Computed values

TiHf3Se6Te2 (P2/m), neutral antisite titanium on the tellurium sublattice, 24-atom supercell, referenced to the pure elements; MS1 (remark: doubtful: it includes the strain energy of another functional's geometry); formation energy: 2.85 eV